Simulation summary

Formula; Space group; Functional; Formation energy from the elements [eV atom⁻¹]
phosphorus pentafluoride (PF5); P6_3/mmc; r2SCAN+rVV10; -2.83
Sr2Ir4Sn3Ge; P-4m2; DFT-r2SCAN; -0.52